Relaxed structures from a DFT study of the reaction PH2* → PH* + H* (decomposition of an adsorbed fragment; the group's H moves to a surface Ge atom that is two bonds from its site, and its P atom bonds to a surface Ge atom that is two bonds from its site) at the two atoms of one dimer (Ge-PH2 and Ge-H) on otherwise clean Ge(001)-2×1, strained by +1.5% in its plane

They can include metastable forms and reference structures, such as a clean host or a free molecule. Learned potentials proposed many of the starting structures, and made any amorphous part.

A slab (Ge112H37P), relaxed in r2SCAN+rVV10 with the first 64 atoms held:
150
Lattice="16.241 0 0 0 16.241 0 0 0 25" pbc="T T F"
H 2.03 0.848 6
H 6.09 0.848 6
H 10.151 0.848 6
H 14.211 0.848 6
H 2.03 3.212 6
H 6.09 3.212 6
H 10.151 3.212 6
H 14.211 3.212 6
H 2.03 4.908 6
H 6.09 4.908 6
H 10.151 4.908 6
H 14.211 4.908 6
H 2.03 7.272 6
H 6.09 7.272 6
H 10.151 7.272 6
H 14.211 7.272 6
H 2.03 8.969 6
H 6.09 8.969 6
H 10.151 8.969 6
H 14.211 8.969 6
H 2.03 11.333 6
H 6.09 11.333 6
H 10.151 11.333 6
H 14.211 11.333 6
H 2.03 13.029 6
H 6.09 13.029 6
H 10.151 13.029 6
H 14.211 13.029 6
H 2.03 15.393 6
H 6.09 15.393 6
H 10.151 15.393 6
H 14.211 15.393 6
Ge 2.03 2.03 6.987
Ge 6.09 2.03 6.987
Ge 10.151 2.03 6.987
Ge 14.211 2.03 6.987
Ge 2.03 6.09 6.987
Ge 6.09 6.09 6.987
Ge 10.151 6.09 6.987
Ge 14.211 6.09 6.987
Ge 2.03 10.151 6.987
Ge 6.09 10.151 6.987
Ge 10.151 10.151 6.987
Ge 14.211 10.151 6.987
Ge 2.03 14.211 6.987
Ge 6.09 14.211 6.987
Ge 10.151 14.211 6.987
Ge 14.211 14.211 6.987
Ge 0 2.03 8.387
Ge 4.06 2.03 8.387
Ge 8.12 2.03 8.387
Ge 12.181 2.03 8.387
Ge 0 6.09 8.387
Ge 4.06 6.09 8.387
Ge 8.12 6.09 8.387
Ge 12.181 6.09 8.387
Ge 0 10.151 8.387
Ge 4.06 10.151 8.387
Ge 8.12 10.151 8.387
Ge 12.181 10.151 8.387
Ge 0 14.211 8.387
Ge 4.06 14.211 8.387
Ge 8.12 14.211 8.387
Ge 12.181 14.211 8.387
Ge 4.123 -0.001 9.777
Ge 12.241 -0.001 9.78
Ge 16.222 0.001 9.787
Ge 4.071 4.057 9.78
Ge 8.081 4.063 9.785
Ge 12.192 4.061 9.784
Ge 16.183 4.056 9.772
Ge 4.121 8.121 9.777
Ge 8.096 8.122 9.777
Ge 12.231 8.12 9.779
Ge 16.226 8.121 9.785
Ge 4.075 12.183 9.781
Ge 8.07 12.18 9.787
Ge 12.186 12.181 9.787
Ge 16.184 12.185 9.771
Ge 8.108 16.237 9.781
Ge 2.066 0.001 11.078
Ge 10.181 -0.001 11.084
Ge 1.994 4.058 11.08
Ge 10.133 4.089 11.114
Ge 2.066 8.121 11.08
Ge 10.166 8.12 11.074
Ge 1.996 12.182 11.079
Ge 10.122 12.151 11.117
Ge 14.232 0.007 11.285
Ge 14.192 4.043 11.258
Ge 6.068 4.056 11.254
Ge 6.112 8.126 11.274
Ge 14.23 8.115 11.27
Ge 6.064 12.185 11.268
Ge 14.19 12.197 11.254
Ge 6.119 16.235 11.271
Ge 10.187 2.028 12.435
Ge 2.031 14.213 12.448
Ge 2.03 2.029 12.455
Ge 2.032 6.089 12.452
Ge 10.149 6.136 12.469
Ge 10.113 10.11 12.48
Ge 2.033 10.152 12.453
Ge 10.15 14.206 12.466
Ge 6.079 2.03 12.706
Ge 14.194 2.033 12.74
Ge 6.081 6.073 12.698
Ge 14.224 6.068 12.695
Ge 6.096 10.169 12.717
Ge 14.236 10.17 12.685
Ge 6.088 14.211 12.729
Ge 14.216 14.212 12.728
Ge 3.965 1.905 14.045
Ge 12.048 1.946 14.038
Ge 8.228 2.058 13.983
Ge 0.091 2.158 14.04
Ge 0.095 5.96 14.035
Ge 8.214 6.093 13.98
Ge 12.09 6.076 13.97
Ge 3.969 6.213 14.035
Ge 3.973 10.028 14.034
Ge 12.108 10.147 13.969
Ge 8.213 10.243 14.037
Ge 0.096 10.278 14.038
Ge 0.102 14.088 14.041
Ge 3.961 14.335 14.041
Ge 8.212 14.07 14.059
Ge 12.093 14.362 14.058
Ge 0.996 0.005 14.812
Ge 3.067 4.062 14.812
Ge 0.988 8.117 14.803
Ge 3.066 12.177 14.811
Ge 11.138 12.242 14.844
Ge 9.17 16.196 14.836
Ge 11.438 4.04 15.206
Ge 8.934 4.076 15.22
Ge 8.299 8.146 15.326
Ge 11.961 8.114 15.344
Ge 3.399 -0.001 15.63
Ge 11.561 0.033 15.632
Ge 0.664 4.06 15.628
Ge 3.398 8.122 15.618
Ge 0.664 12.181 15.628
Ge 8.744 12.154 15.628
H 7.084 8.116 16.279
H 13.191 8.138 16.275
H 8.404 4.05 16.665
H 11.907 4.086 16.673
P 10.129 8.275 16.781
H 10.133 6.89 17.119

A slab (Ge112H35P), relaxed in r2SCAN+rVV10 with the first 64 atoms held:
148
Lattice="16.241 0 0 0 16.241 0 0 0 25" pbc="T T F"
H 2.03 0.848 6
H 6.09 0.848 6
H 10.151 0.848 6
H 14.211 0.848 6
H 2.03 3.212 6
H 6.09 3.212 6
H 10.151 3.212 6
H 14.211 3.212 6
H 2.03 4.908 6
H 6.09 4.908 6
H 10.151 4.908 6
H 14.211 4.908 6
H 2.03 7.272 6
H 6.09 7.272 6
H 10.151 7.272 6
H 14.211 7.272 6
H 2.03 8.969 6
H 6.09 8.969 6
H 10.151 8.969 6
H 14.211 8.969 6
H 2.03 11.333 6
H 6.09 11.333 6
H 10.151 11.333 6
H 14.211 11.333 6
H 2.03 13.029 6
H 6.09 13.029 6
H 10.151 13.029 6
H 14.211 13.029 6
H 2.03 15.393 6
H 6.09 15.393 6
H 10.151 15.393 6
H 14.211 15.393 6
Ge 2.03 2.03 6.987
Ge 6.09 2.03 6.987
Ge 10.151 2.03 6.987
Ge 14.211 2.03 6.987
Ge 2.03 6.09 6.987
Ge 6.09 6.09 6.987
Ge 10.151 6.09 6.987
Ge 14.211 6.09 6.987
Ge 2.03 10.151 6.987
Ge 6.09 10.151 6.987
Ge 10.151 10.151 6.987
Ge 14.211 10.151 6.987
Ge 2.03 14.211 6.987
Ge 6.09 14.211 6.987
Ge 10.151 14.211 6.987
Ge 14.211 14.211 6.987
Ge 0 2.03 8.387
Ge 4.06 2.03 8.387
Ge 8.12 2.03 8.387
Ge 12.181 2.03 8.387
Ge 0 6.09 8.387
Ge 4.06 6.09 8.387
Ge 8.12 6.09 8.387
Ge 12.181 6.09 8.387
Ge 0 10.151 8.387
Ge 4.06 10.151 8.387
Ge 8.12 10.151 8.387
Ge 12.181 10.151 8.387
Ge 0 14.211 8.387
Ge 4.06 14.211 8.387
Ge 8.12 14.211 8.387
Ge 12.181 14.211 8.387
Ge 4.131 0 9.781
Ge 12.241 0 9.786
Ge 16.225 0.002 9.789
Ge 4.066 4.054 9.775
Ge 8.074 4.066 9.792
Ge 12.182 4.067 9.798
Ge 16.181 4.055 9.769
Ge 4.119 8.12 9.774
Ge 8.094 8.121 9.773
Ge 12.233 8.118 9.78
Ge 16.227 8.12 9.78
Ge 4.073 12.185 9.776
Ge 8.069 12.179 9.782
Ge 12.196 12.178 9.783
Ge 16.189 12.186 9.767
Ge 8.113 16.238 9.787
Ge 2.071 0.002 11.078
Ge 10.184 0.009 11.099
Ge 1.99 4.055 11.076
Ge 10.116 4.081 11.146
Ge 2.063 8.119 11.078
Ge 10.161 8.105 11.075
Ge 1.998 12.184 11.076
Ge 10.127 12.166 11.103
Ge 6.054 4.036 11.249
Ge 14.199 12.204 11.25
Ge 6.127 0.002 11.282
Ge 14.235 0.013 11.286
Ge 14.193 4.036 11.255
Ge 6.112 8.114 11.268
Ge 14.234 8.113 11.266
Ge 6.06 12.196 11.258
Ge 2.026 6.087 12.445
Ge 2.034 10.152 12.445
Ge 2.035 14.212 12.448
Ge 2.033 2.029 12.458
Ge 10.186 2.025 12.483
Ge 10.157 6.156 12.524
Ge 10.146 10.107 12.454
Ge 10.148 14.199 12.465
Ge 6.115 2.03 12.733
Ge 14.187 2.035 12.749
Ge 6.066 6.055 12.679
Ge 14.228 6.061 12.684
Ge 6.071 10.169 12.682
Ge 14.253 10.174 12.67
Ge 6.098 14.211 12.731
Ge 14.222 14.217 12.724
Ge 3.979 1.904 14.038
Ge 0.09 2.159 14.04
Ge 8.151 5.851 14.031
Ge 0.094 5.954 14.033
Ge 12.118 6.033 13.997
Ge 3.963 6.202 14.021
Ge 3.968 10.029 14.028
Ge 12.129 10.169 13.955
Ge 0.106 10.279 14.036
Ge 8.189 10.304 13.996
Ge 0.107 14.091 14.039
Ge 3.969 14.338 14.039
Ge 12.055 1.99 14.065
Ge 8.242 2.179 14.06
Ge 8.224 14.094 14.059
Ge 12.101 14.387 14.051
Ge 0.999 0.01 14.81
Ge 9.143 0.019 14.803
Ge 3.067 4.051 14.808
Ge 0.993 8.112 14.794
Ge 3.069 12.183 14.807
Ge 11.162 12.266 14.835
Ge 8.548 8.076 14.919
Ge 11.352 4.045 15.263
Ge 12.049 8.118 15.305
Ge 3.402 0.002 15.624
Ge 11.531 0.049 15.608
Ge 0.665 4.058 15.628
Ge 3.403 8.114 15.607
Ge 0.667 12.183 15.626
Ge 8.764 12.166 15.639
Ge 8.802 4.044 15.701
H 13.201 8.185 16.332
H 12.045 4.094 16.644
P 10.091 8.137 16.62
H 10.097 6.723 16.813
